Computed values

compound & space group & system & theory & remark & result \\
\hline
gas-phase dissociation SnMe(NH2)3 → Sn(NH2)3 + CH3 & - & - & CCSD(T)//ωB97X-D3(BJ) & not checked against measurements & bond cleavage energy at 0 K 2.85 eV \\
α-Al$_{2}$O$_{3}$ & - & $\mathrm{N_{i}}$ defect, charge 0, spin 1/2, about C1 symmetry, nucleus: O with 1 N at 1.31 Å and 1 Al at 1.72 Å, 1.31 Å from the atom with the most spin & HSE & - & ¹⁷O A$_{iso}$ -38.3 MHz; axial component of the ¹⁷O hyperfine tensor, (A∥ − A$_{iso}$)/2 -68.3 MHz; ¹⁷O quadrupole coupling constant 11.1 MHz; asymmetry parameter η 0.79; Voronoi atomic spin population ρ 0.367 electrons; l = 0 projected spin population in the atom's PAW sphere 0.007 electrons \\
near-interface V_N in a pseudomorphic Al$_{0.25}$Ga$_{0.75}$N/GaN(0001) heterostructure & - & 1.0 Å into the Al0.25Ga0.75N from interface 1, the Ga face, (0001), of GaN against Al0.25Ga0.75N, at a site bonded to 4 Ga & HSE & one site in one model; a metastable level; this method missed its lab check & Fermi level position above the GaN VBM where the stable charge state changes between +3 and +2 0.52 eV; (+3/+2) charge transition level below the CBM of GaN 2.70 eV; Fermi level position above the Al$_{0.25}$Ga$_{0.75}$N VBM where the stable charge state changes between +3 and +2 0.72 eV; (+3/+2) charge transition level below the CBM of Al$_{0.25}$Ga$_{0.75}$N 2.99 eV; Fermi level position above the GaN VBM where the stable charge state changes between +2 and +1 0.42 eV; (+2/+1) charge transition level below the CBM of GaN 2.79 eV \\
monoclinic HfO$_{2}$ & P2$_{1}$/c, monoclinic & $\mathrm{C_{O}}$–$\mathrm{Ca_{Hf}}$, charge -1, at a 3-fold site of O, C1 symmetry & HSE06 at r2SCAN's lattice & - & carbon–oxygen bond distance in the defect center 1.461 Å \\
amorphous ternary oxide containing gallium and zinc in a mole ratio of 2 to 1 & - & O atom (bonded to 3 Ga; 2.84 Å from the defect) at an O vacancy holding two H (charge +2; as one H on metal and a hydroxyl; the missing O was bonded to 3 Ga; nearest metals Ga at 1.6 Å, Ga at 2.0 Å, Ga at 2.7 Å, Ga at 3.4 Å and Ga at 3.4 Å) & LAK on r2SCAN geometries & such values missed their lab check; a learned potential made the glass; includes a lasting rearrangement of the glass; the sign means little, as η is near 1 & nuclear quadrupole coupling constant C_Q of ¹⁷O 4.31 MHz \\
amorphous InGaZnO$_{4}$ with a low mass density of 5.53 g cm⁻³ & - & In atom (bonded to 5 O; to 6 O without the defect; 2.62 Å from the defect) at an O vacancy (charge +2; the missing O was bonded to 2 In and 2 Ga; nearest metals In at 2.3 Å, Ga at 2.5 Å, In at 2.6 Å, Ga at 3.0 Å and Ga at 3.3 Å) & r²SCAN & such values missed their lab check, which had only other elements; a learned potential made the glass & ¹¹⁵In quadrupolar coupling constant C_Q 144 MHz; electric field gradient asymmetry parameter 0.36 \\
gas-phase reaction GeCl4(C2H4) → GeCl4 + C2H4 & - & - & PBE0-D3(BJ) & a ligand is only loosely held & min. d(Ge-C) to the dissociating ligand, reactant structure 3.985 Å; d$_{max}$(Ge-C) to the leaving ligand in the reactant 3.991 Å; sum of Wiberg-Mayer bond orders to the leaving ligand 0.00; sum of Bader atomic charges over the leaving ligand in the reactant 0.01 e; electronic dissociation energy to frozen fragments 11 kJ/mol \\
CO elimination from gaseous PtBr(CO)⁺ yielding PtBr⁺ & - & - & ωB97M-V//ωB97X-D3(BJ) & not checked against measurements & energy of dissociation at 0 K 2.03 eV \\
single Ta atom on unsupported 1H-phase WSe$_{2}$ monolayer with one substitutional O at an upper-face Se site & - & where it lands from above, in a periodic sheet of 81 atoms & r2SCAN+rVV10 & - & highest occupied molecular orbital (HOMO) energy with respect to the vacuum on the atom's side of the sheet -4.18 eV; LUMO energy relative to the vacuum level on the atom's side -3.85 eV \\
the gas-phase reaction BMe2(NEtMe) → BHMe2 + MeN=CHMe & - & - & CCSD(T)//PBE0-D3(BJ) & not checked against measurements & enthalpy of reaction at 298 K 208.6 kJ/mol \\
the reaction Mo(CO)6(g) + Si2H6(g) → MoSi2(s) + 6 CO(g) + 3 H2(g) & - & - & CCSD(T) with measured sublimation enthalpies and rev-vdW-DF2's formation energy of the solid & - & reaction enthalpy ΔH at T = 298 K 0.42 eV \\
Ti–Re pair (neutral atoms, isolated) & - & lowest electronic state found, head-on collision, by centre-of-mass energy & scalar-relativistic MP2 & not checked against measurements; lacks spin-orbit coupling, which matters here & closest-approach distance at 100 eV 1.036 Å \\